Calculated properties

Task: estimate the LDA result for a neutral P-on-As antisite defect (P_{As}) (site 4 of 5) in In6PAs5 (Cm, monoclinic) (36 atoms/cell).
Answer: calculated gap between filled and empty levels 0.000 eV

Task: estimate the PBE+D3(BJ) result for a sheet of InGaSe2 (P63mc) (3 layers).
Answer: calculated band gap 0.77 eV

Task: estimate the PET-MAD-S 1.6 (machine-learned potential) result for the (110) surface of Ge2N2O (Imm2) (8.8 Å film).
Answer: surface energy 1.75 J/m2

Q: What does revPBE give for a neutral Li vacancy in Li2IrReO6 (R-3) (40-atom cell, from the pure elements) (remark: doubtful: it includes the strain energy of another functional's geometry)?
A: The defect formation energy is 3.10 eV.

Q: What does SevenNet-l3i5 (machine-learned potential) give for RuNi2Cu2 (C2/m) (remark: without LO-TO splitting)?
A: The top optical phonon is 243 cm-1.

Q: What does HSE06@PBE give for ordered MgS0.5Se0.5 (P3m1, trigonal)?
A: The calculated smallest direct gap is 3.671 eV.

Q: What does LDA give for a 2D sheet of BiSbSe2Te (remark: doubtful)?
A: The ionization energy is 5.30 eV.

Q: What does PBE+D3(BJ) give for Te2Se7 (P1) (remark: doubtful)?
A: The calculated widest gap near the Fermi level is 0.606 eV and the calculated gap between filled and empty levels is 0.606 eV.